Simulation summary

Compound; Space group; Case; Theory; Remark; Isotropic hf interaction constant a of ⁶⁹Ga [MHz]; ⁶⁹Ga anisotropic hyperfine parameter b (A∥ = a + 2b) [MHz]
gallium nitride (GaN); -; nearest-neighbor Mg_Ga–Zn_Ga pair, charge 0, spin 1, about Cs symmetry, nucleus: Ga with 4 N at 1.91 to 1.96 Å, 3.88 Å from the atom with the most spin, mean of 2 alike; DD-PBE0 on HSE06 geometries; "probably depends on the cell's size; the isotropic part lacks core polarization"; -19.7; 1.09
β-gallium oxide; C2/m; nearest-neighbor C_O–Ge_Ga pair, charge 0, spin 1/2, on the Ga site with 4 O at a mean 1.84 Å and the O site with 3 Ga at a mean 1.87 Å, about C1 symmetry, nucleus: Ga with 3 O at 1.85 to 1.90 Å and 1 C at 1.89 Å, 1.89 Å from the atom with the most spin; DFT-HSE06; the isotropic part lacks core polarization; -170; 5.43
gallium phosphide (GaP); -; nearest-neighbor Si_Ga–Si_Ga pair, charge +1, spin 1/2, about C2v symmetry, nucleus: Ga with 4 P at 2.35 to 2.37 Å, 7.66 Å from the atom with the most spin, mean of 2 alike; DFT-HSE06; "rough, as it's sensitive to the k-mesh; the isotropic part lacks core polarization"; 85.1; 2.51
gallium arsenide (GaAs); -; nearest-neighbor Ga_As–Si_As pair, charge 0, spin 1/2, about C1 symmetry, nucleus: Ga with 3 As at 2.42 to 2.49 Å and 1 Ga at 2.50 Å, 2.5 Å from the atom with the most spin; r2SCAN on HSE06 geometries; "sensitive to the k-mesh; the isotropic part lacks core polarization; in a test radical the isotropic part was over 25% off the all-electron value"; 150; 30.9